Within DFT-r2SCAN, neutral antisite Sr on the Ba sublattice in BaSr<sub>2</sub>Mg (C2/m) (32-atom simulation cell) is found to have an average outward relaxation of the first-neighbor shell around the defect of -0.047 angstrom and a maximum host-atom displacement Δr<sub>max</sub> of 0.053 angstrom. Within DD-r2SCANH, P substituting for O (2-fold site) in NaBiHf2O6 (R3) (1 in 18) is found to have a M<sub>tot</sub> per cell of 1 μ_B. Within DFT-r2SCAN, Cu<sub>4</sub>Al<sub>4</sub>TeSe<sub>3</sub>S<sub>4</sub> (P1) is found to have a theoretical band gap of 1.73 eV. Within DFT-PBEsol, TiNb5Ta2C6 (Amm2) is found to have a DOS near E<sub>F</sub> (about ±0.4 eV) of 0.446 states/eV per atom and an energy of mixing ΔE<sub>mix</sub> (reference states: Ti<sub>3</sub>TaC<sub>3</sub> and Nb<sub>3</sub>TaC<sub>3</sub>, both in space group Cmcm) of -6.771 meV/atom.